mercuric sulfate [F-43m] by SevenNet-0 (machine-learned potential) => lowest Γ-point phonon frequency excluding acoustic modes (imaginary reported as negative) -128.3 cm⁻¹